HSE06 gives BiYSiO5 (Pbca) a theoretical direct band gap of 5.26 eV, a theoretical electronic band gap Eg with SOC included of 4.85 eV and a theoretical min. direct gap (incl. SOC) of 4.91 eV.

HSE06 predicts that β-TiLi3F6 has a theoretical direct band gap of 3.45 eV.

HSE06 gives SrTiF6 (Fm-3m) a theoretical direct band gap of 7.16 eV and a theoretical electronic band gap Eg with SOC included of 7.13 eV.

r²SCAN+rVV10 gives SnCaBaCl6 (P-31c) a theoretical direct band gap of 4.22 eV and a theoretical electronic band gap Eg with SOC included of 4.04 eV.